* missing As atom near the interface of an Al2O3 film on In0.5Ga0.5As(110), site 7.1 Å inside In0.5Ga0.5As from interface 1, where the upper (110) face of In0.5Ga0.5As meets Al2O3, with 2 Ga and 2 In nearest neighbours: HISS (remark: one site in one model; one charge is only metastable; the same calculation in HSE06 missed its lab check) defect transition level (+1/0) above EV of In0.5Ga0.5As 0.96 eV